DFT results

ωB97M-V//ωB97X-D3(BJ) predicts that the gas-phase dissociation IrCp(CO)(PF3)⁺ → Ir(CO)(PF3)⁺ + Cp (remark: not checked against measurements) has a ΔE of dissociation at 0 K of 5.06 eV. ωB97M-V//ωB97X-D3(BJ) predicts that the gas-phase dissociation GaMe2⁻ → GaMe + CH3⁻ (remark: not checked against measurements) has a ΔE of dissociation at 0 K of 2.29 eV. ωB97M-V//ωB97X-D3(BJ) predicts that loss of F⁻ from gaseous GaOF⁻ to give GaO (remark: not checked against measurements) has a ΔE of dissociation at 0 K of 2.99 eV. ωB97M-V//ωB97X-D3(BJ) predicts that In(CF3)2⁻(g) → In(CF3)⁻(g) + CF3(g) (remark: not checked against measurements) has a ΔE of dissociation at 0 K of 3.12 eV. ωB97M-V//ωB97X-D3(BJ) predicts that the gas-phase dissociation IrCp(CO)(SMe2)⁺ → IrCp(SMe2) + CO⁺ (remark: not checked against measurements; a ground state's spin is unsure) has a ΔE of dissociation at 0 K of 10.80 eV. ωB97M-V//ωB97X-D3(BJ) predicts that the gas-phase dissociation ScCl2(SH)⁻ → ScCl2 + SH⁻ (remark: not checked against measurements; unsure, as CCSD(T) disagrees) has a ΔE of dissociation at 0 K of 3.38 eV. ωB97M-V//ωB97X-D3(BJ) predicts that the gas-phase dissociation n-Si4H10⁺ → Si2H5⁺ + Si2H5 (parent molecule: tetrasilane) (remark: not checked against measurements) has a ΔE of dissociation at 0 K of 1.94 eV. ωB97M-V//ωB97X-D3(BJ) predicts that the gas-phase dissociation Si(O)MeF⁻ → Si(O)Me + F⁻ (remark: not checked against measurements) has a ΔE of dissociation at 0 K of 3.78 eV.